Crystal & Symmetry & Case & Theory & Theoretical min. direct gap [eV] & Strain energy [meV/atom] & Mean biaxial stress (tension positive) [GPa] \\
\hline
delafossite YCuO$_2$ & R-3m, no. 166 & ε$_{biax}$ = +2.4% in the (10-10) plane & HSE06 & 4.112 & 13.32 & 5.909 \\